Calculated properties

DD-RSH-CAM predicts that $\mathrm{Pd_{i}}$ in tetragonal BaTiO$_{3}$ (P4mm) (remark: the perfect host is probably unstable at 0 K; a lower state may be missing; a further charge may be stable; this method missed its lab check) has a highest stable charge of 4 e and a lowest stable charge of 0.00 e.
harmonic transition-state theory on r2SCAN+rVV10//rev-vdW-DF2 predicts that CH$_{3}$CH$_{2}$I* → CH$_{2}$CH$_{2}$I* + H* on Ir(111) precovered with 2.9 CH$_{2}$CHCH$_{2}$/nm² (1.03 nm² cell) (remark: the same calculation in rev-vdW-DF2 missed its lab check on clean surfaces' barriers; the layer rearranges into a higher form than its reference, and a lower one may exist; any barrier to entering the layer is left out; further bonds break past the saddle) has a log10 of the reaction probability per collision from the gas (300 °C, if the layer doesn't block it) of 0.0.
LAK on r2SCAN geometries predicts that an H atom (of a hydroxyl; nearest O at 0.990 and 1.84 Å; its O has Ga at 1.96 Å (which has 5 O), Ga at 2.28 Å (5 O), In at 2.28 Å (6 O)) at interstitial H (charge +1; as a hydroxyl; nearest metals Ga at 2.4 Å, In at 2.6 Å, Ga at 2.7 Å, In at 2.7 Å and Ga at 2.8 Å) in indium gallium oxide (amorphous, 2 In per 1 Ga) (remark: such values missed their lab check, which had only other elements; a learned potential made the glass) has a quadrupole coupling C_Q of ²H of 0.218 MHz and a field-gradient asymmetry η of 0.07.
HSE06 hybrid DFT predicts that the $\mathrm{Hf_{Si}}$–$\mathrm{S_{O}}$ pair in α-quartz SiO$_{2}$ (P3$_{2}$21) (charge +3, spin 1/2, about C1 symmetry, nucleus: O with 1 Si at 1.66 Å and 1 Hf at 1.89 Å, 2.93 Å from the atom with the most spin) has an isotropic ¹⁷O hyperfine coupling a of -7.26 MHz, an axial ¹⁷O hyperfine coupling b (A∥ = a + 2b) of -2.52 MHz, a quadrupole coupling eQVzz/h of ¹⁷O of -3.07 MHz, a field-gradient asymmetry η of 0.22, a net spin on the atom (in its Voronoi cell) of 0.020 electrons and a net s spin on the atom (in its PAW sphere) of 0.001 electrons.
harmonic transition-state theory on rev-vdW-DF2 predicts that CH$_{3}$CH(CH$_{3}$)OH* → CH$_{3}$CH(CH$_{2}$)OH* + H* on Rh(111) precovered with 3.0 CH$_{2}$CHCH$_{2}$/nm² (1.01 nm² cell) (remark: this method missed its lab check on clean surfaces' barriers; any barrier to entering the layer is left out; may be too fast, as any rise to the separated fragments isn't counted) has a log10 of the reaction probability per collision from the gas (300 °C, if the layer doesn't block it) of -4.6.
rev-vdW-DF2 predicts that Mo((CH3)3CN)2(N(CH3)2)2 adsorbed on Mo(110) precovered with 5.7 CH3 per nm² (1.75 nm² cell) (remark: this method missed its lab check on clean surfaces; it binds differently on the clean surface) has a change in adsorption energy from the clean surface (positive if weaker) of 3.85 eV.
PW6B95-D3(BJ)//ωB97X-D3(BJ) predicts that the gas-phase reaction Mo(N(CH$_{3}$)$_{2}$)4 + Si$_{2}$H$_{6}$ → MoH(N(CH$_{3}$)$_{2}$)3 + CH$_{3}$N(CH$_{3}$)SiH$_{2}$SiH$_{3}$ (remark: not checked against measurements) has a reaction enthalpy at 298 K of 45.3 kJ/mol.
HSE06-D3(BJ)//r2SCAN+rVV10 predicts that the reaction O-H* + (O)2GaEt* → (O)3Ga* + C2H6 (later ligand exchange; following O-H* + GaEt3 → O-GaEt2* + C2H6 and then O-H* + O-GaEt2* → (O)2GaEt* + C2H6; the grafted Ga is bonded to two O and one OH of the surface) on hydroxylated α-phase Al$_{2}$O$_{3}$(0001) at 15.3 bridging OH per nm² (1.37 nm² cell) (remark: r2SCAN+rVV10 missed its lab check on barriers) has an activation barrier of 1.61 eV and a reverse barrier (from the adsorbed products) of 1.30 eV.